Calculated properties

Q: What does DFT-r2SCAN give for BaLuP₂O₈ (P3̄m1) (+1% (0001) biaxial strain)?
A: The computed band gap is 0.00 eV.

Q: What does DFT-HSE06 give for Hf₃SnSe₇Te (P3m1)?
A: The computed band gap is 0.00 eV.

Q: What does DFT-HSE06 give for SnV₂O₆ (C2/c) (constrained to the SnNb₂O₆ lattice)?
A: The computed band gap is 1.68 eV.

Task: estimate the DFT-HSE06 result for Fe₃As₂O₈ (P1̄) (+1% (001) biaxial strain).
Answer: computed band gap 2.33 eV